crystal	symmetry	theory	result
AgCuSe2	C2/m, #12	r2SCAN	field gradient Vzz (Se) 14.5 ×10²¹ V/m²; field gradient's asymmetry (Se) 0.98
glaserite-type Tl2MoO4	P-3m1	r2SCAN	field gradient Vzz (Mo) -1.76 ×10²¹ V/m²; field gradient's asymmetry (Mo) 0.00; quadrupole coupling size (Mo) 0.939 MHz; highest NQR line (Mo) 0.282 MHz